Simulation summary

| compound | space group | system | functional | remark | result |
|---|---|---|---|---|---|
| Ti-doped tetragonal HfO₂ (P42/nmc) with 6.25% of the cation sites substituted | - | Hf₃₀Ti₂O₆₄ SQS supercell, one configuration, matched to the polar phase's (001) plane at -1% biaxial strain, own lowest-energy orientation | LDA | the same calculation in r2SCAN+rVV10 missed its lab check; the tetragonal cell is distorted, and is tetragonal only on average | ΔE relative to the polar Pca2_1 film 55.7 meV per formula unit |
| monoclinic HfO2 | P21/c | C on O's site next to S on O's site, charge -2, on the O site with 4 Hf at 2.14 to 2.25 Å and the O site with 3 Hf at 2.04 to 2.14 Å, atom: Hf with 1 C at 2.09 Å, 5 O at 2.12 to 2.27 Å and 1 S at 2.39 Å, 2.1 Å from the defect | r2SCAN ΔSCF | such values missed their lab check, which had only other elements; the frozen core may make Hf's shifts 10 to 20% too large | E_B(Hf 4f) − E_B(Hf 4f, perfect crystal) -1.67 eV; initial-state Hf 4f binding-energy shift with respect to the pristine crystal -1.23 eV; ΔE_B(Hf 4f) due to final-state effects (vs. the pristine host) -0.44 eV |
| the reaction cyclo[CH2CH2CHCHCH2CHCHCH]* → cyclo[CH2CHCHCH2CHCHCHCH]* + H* on Cu(111) | - | - | r2SCAN+rVV10//rev-vdW-DF2 | not checked against measurements | energy of reaction with all species adsorbed separately 0.09 eV |
| the aqueous oxidation of the Si-As bond of Si(OH)3-AsH2 (a cluster model of arsenic-doped silicon) by peracetic acid | - | 3 further explicit waters, etchant at 1 mol/L, an alternative to the lowest path found, multistep oxidation | ωB97M-V/SMD//B3LYP-D4 | this method missed its lab check | Δ‡G at 25 °C (greatest increase from the reactants or any preceding local minimum) 88.1 kJ mol⁻¹ |
| nitrogen at the asymmetric (10 6̄ 4̄ 1)/(8 6̄ 2̄ 9̄) grain boundary with 70° misorientation in hexagonal close-packed ruthenium | - | lowest configuration found in the search, areal density 3.97 solute atoms/nm² | r2SCAN + Landauer transport | this method missed its lab check on pure metals' clean boundaries; the solute changed the boundary's structure; a lower structure may exist | impurity-induced excess boundary resistance (resistance × area) 0.084 fΩ m²; specific resistance (resistance × area) 0.843 fΩ m²; average reflection probability R for electrons incident from the (10 6̄ 4̄ 1) grain 54.3 %; average reflection probability R for electrons incident from the (8 6̄ 2̄ 9̄) grain 59.8 %; Landauer G/A 0.6771 ×10¹⁵ S/m² |
| V3Zn2N | P4132 | - | r2SCAN | - | cell parameter a 6.520 angstrom |
| θ-Al₂Cu | - | Vac_Cu | PBEsol | not checked against measurements | diagonal component of the isotropic elastic dipole tensor, P_11 = P_22 = P_33 (positive for lattice expansion) -3.9 eV |
| amorphous mixed oxide of indium, gallium and zinc in the atomic proportions 2:1:3 | - | In atom (bonded to 5 O; to 4 O without the defect; 3.79 Å from the defect) at interstitial H (charge -1; as H on metal; nearest metals Zn at 1.6 Å, Zn at 1.9 Å, Zn at 2.8 Å, Zn at 3.0 Å and In at 3.1 Å) | HSE06 on r2SCAN geometries | such values missed their lab check, which had only other elements; a learned potential made the glass; the structure isn't a minimum in HSE06; usually not the lowest form at this charge | C_Q (e²qQ/h) of ¹¹⁵In 150 MHz |
| (100) face of β-ZrF₄ | - | reaction Zr(CO)2* + 4 F* → Zr vacancy + ZrF4(CO)2(g) at a top Zr atom (originally bonded to 6 F), cell area 1.54 nm² | RPBE//r2SCAN+rVV10 | not checked against measurements | desorption energy of the etching product 0.01 eV |
| Si₃N₄(0001) (β phase) covered by NH₂ at 6.0 per nm² and NH at 6.0 per nm² | - | etch step (*N)2SiF2 + H(g) → (*N)SiF2• + *NH (H• breaking the Si-N back bond, from the N side; once the site has reacted with 1 HF; the site also has a dative bond to *NH2), cell area 1.50 nm² | r2SCAN+rVV10 | not checked against measurements | adsorption energy of the unreacted molecule (negative = exothermic) -0.08 eV; energy of reaction at the most stable site found, referenced to the separated reactants -0.46 eV |
| Al₃Ti | I4/mmm | Ga_Ti | r2SCAN | - | partial charge on gallium from Bader analysis -0.76 e; magnetic moment on the Ga atom 0.0 μ_B; relaxation volume 3.6 Å³; shortest Ga-Al interatomic distance 2.73 angstrom |
| MgO | - | Rh_Mg, defect charge +1, concentration 1e20 cm⁻³, carrier-phonon scattering not included | PBEsol (partly with r2SCAN force constants) + T-matrix and Boltzmann transport | the same calculation in r2SCAN missed its lab check on dopants that give free carriers | κ_L (300 K, defect mass perturbation only) 44.4 W/(m K) |